Compound & Symmetry & System & Functional & Density of states within about 0.4 eV of the Fermi energy [states/eV per atom] & Strain-induced change in total energy [meV atom⁻¹] & Mean in-plane normal stress in the tension-positive convention [GPa] \\
\hline
CsBiRe2O8 & P-3m1 & +3% biaxial strain in the (0001) plane, other dimensions held & r²SCAN & 0.515 & 6.683 & 1.799 \\